Simulation summary

We ran rev-vdW-DF2 on CH2NH2(ads) → CHNH2(ads) + H(ads) on NiAl(110) with mixed Al/Ni termination (remark: not checked against measurements) and found that its ΔE_rxn (species adsorbed separately) is 0.24 eV. When the etch step SOCl2(g) → Cl (on 1 Si) + SOCl (on 1 Si) (SOCl2 breaking its S-Cl bond) on bare Si(100), with buckled dimers (p(2×2)) (1.18 nm² cell) is calculated with r2SCAN+rVV10, the dipole change Δμ per cell along the outward surface normal (adsorbed-product state minus starting surface) is -0.17 e Å.